First-principles data

When MgZr3As [Pm-3m] is calculated with vdW-DF-cx, the density of states within about 0.2 eV of the Fermi level is 0.743 states/eV per atom, the shear modulus (Hill average) is 40.15 GPa, the Young's modulus (Hill average) is 105.0 GPa, the elastic constant C11 is 231.6 GPa, the elastic constant C12 is 20.77 GPa and the elastic constant C44 is 18.20 GPa. We ran DFT-PBEsol on MgTiBr₆ [R-3] and found that its formation energy is -1.38 eV/atom.